{"compound": "Ti2BiKO6", "space_group": "Fm-3m, No. 225", "system": "at 4 GPa", "method": "revPBE", "CBM effective mass [m_0]": 0.29}